First-principles data

1. IGZO, O primary knock-on atom (PKA), layered, Ga/Zn-ordered structure, axes b < a < c, bonded to 2 Ga and 2 Zn, 182-atom cell at 0 K, kicked about 3° off [010], 33° from pointing at a bonded neighbour, on a line that passes 0.2 Å from the O atom 3.3 Å ahead, one trajectory after a recoil of 17.2 eV: r²SCAN molecular dynamics (remark: may be off, as a trajectory didn't conserve energy well) distance between the recoiling atom and its original site 28.59 fs into the recoil 2.47 Å, distance between the recoiling atom and its original site 41.48 fs into the recoil 2.75 Å, distance between the recoiling atom and its original site 63.89 fs into the recoil 2.70 Å, distance between the recoiling atom and its original site 93.38 fs into the recoil 2.88 Å, distance between the recoiling atom and its original site 138.98 fs into the recoil 3.08 Å, distance between the recoiling atom and its original site 209.51 fs into the recoil 3.37 Å
2. WSe2, recoiling W atom, 2H polytype, bonded to 6 Se, 150-atom cell at 0 K, at r2SCAN+rVV10's lattice, kicked about 3° off [-1010], 38° from pointing at a bonded neighbour, on a line that passes 1.6 Å from the W atom 2.9 Å ahead, one trajectory after a recoil of 42.8 eV: r²SCAN molecular dynamics distance between the recoiling atom and its original site 9.85 fs into the recoil 0.65 Å, distance between the recoiling atom and its original site 13.49 fs into the recoil 0.87 Å, distance between the recoiling atom and its original site 19.48 fs into the recoil 1.20 Å, distance between the recoiling atom and its original site 29.39 fs into the recoil 1.63 Å, distance between the recoiling atom and its original site 41.64 fs into the recoil 2.00 Å, distance between the recoiling atom and its original site 62.99 fs into the recoil 2.40 Å